Computed values

gas-phase protolysis Cu(acac)2 + HCOOH → Cu(HCOO)(acac) + Hacac, Hacac: acetylacetone (enol), acac: acetylacetonate | ωB97M-V//ωB97X-D3(BJ) (remark: this method missed its lab check on transition metals' reaction enthalpies) | enthalpy of reaction at 298 K 20.0 kJ/mol | molar Gibbs energy change on reaction at 100 °C and a pressure of 1 bar 13.8 kJ/mol | molar Gibbs energy change on reaction at 200 °C and a pressure of 1 bar 11.9 kJ/mol | molar Gibbs energy change on reaction at 300 °C and a pressure of 1 bar 9.8 kJ/mol | molar Gibbs energy change on reaction at 400 °C and a pressure of 1 bar 7.8 kJ/mol
the gas-phase ion-pair formation e⁻ + BMe3(NCMe) → BMe2(NCMe)⁺ + CH3⁻ + e⁻, NCMe: acetonitrile | ωB97M-V//ωB97X-D3(BJ) (remark: not checked against measurements) | thermochemical threshold at 0 K 8.29 eV